Calculated properties

According to r2SCAN, with a whole hole, Cu2MgSiSe2S2 [C2, #5] (element: S, hole: whole) has a S K-edge E0 (first inflection, FCH) of 2471.8 eV, a S K-edge first-peak energy with a full core hole of 2475.5 eV, a S K-edge XANES first-peak cross section (full core hole) of 0.152 Mb and a S K-edge XANES main peak position with a full core hole of 2475.5 eV.
Measurements on Cu3ScS3 (trigonal, P-3) find a band gap of 1.86 eV (thermal gap from conductivity). According to HSE06, Cu3ScS3 [R-3, #148] has a computed smallest direct band-gap energy Eg,dir of 2.33 eV, a mass density of 4.75 g/cm³ and an energy relative to competing phases of 8 meV per atom.
According to Eliashberg theory (on r2SCAN's linear response, with PBEsol's spin-orbit correction), Ta2V2CN [Cm, #8] (spin-orbit: if heavy) has an isotropic Migdal–Eliashberg critical temperature of 0.7 K, a Tc (anisotropic Eliashberg, r2SCAN, any SOC correction included) of 1.0 K, a dimensionless e-ph coupling constant of 0.42, an Allen-Dynes logarithmic average frequency ωln (r2SCAN, any SOC correction included) of 26.4 meV, a Sommerfeld coefficient γ (r2SCAN, SOC-corrected where applicable) of 11.06 mJ/(mol K²) and a clean-limit London penetration depth (r2SCAN, with any spin-orbit correction) of 54 nm.
At the r2SCAN level, BaPd [Cmcm, #63] shows a V/N of 30.6 A^3/atom.
According to r2SCAN, TaPd5 [Cmmm, #65] has an E_form of -0.40 eV/atom.
At the r2SCAN, from the Fermi surface level, YPdGa [Pnma, #62] shows a mean plasma frequency of 3.78 eV.
According to r2SCAN+D4, Ge2SiAs3 [C2/m, #12] has a magnetic moment per atom of 0.00 Bohr magnetons per atom.
At the r2SCAN level, LaTiOSe2 [C2/m, #12] shows a magnetic moment per atom of 0.00 Bohr magnetons per atom.
According to r2SCAN, the (010) surface plane of ordered Ta0.5Nb0.5 [Cmmm, #65] has a surface energy of 2.38 J/m^2.
At the derived from AMSET without the carriers' screening of phonons (r2SCAN's bands fitted to HSE06's, with spin-orbit coupling), and from the phonons' Boltzmann equation (r2SCAN+rVV10) level, MgSnAsP [I212121] shows a figure of merit zT at 600 K and optimal electron doping, with κl scaled from its 300 K value of 0.074.
According to r2SCAN+U, BaV4O9 [P2/c, #13] has a rigidity modulus of 53 GPa and an E of 132 GPa.
At the r2SCAN level, BeAl2SiN4 [Pmn21, #31] shows a magnetic moment per atom of 0.00 Bohr magnetons per atom.